Compound, Space group, Theory, Density of states within about 0.2 eV of the Fermi level [states/eV per atom]
La2 O2 Zn1, I4/mmm, LDA, 0.589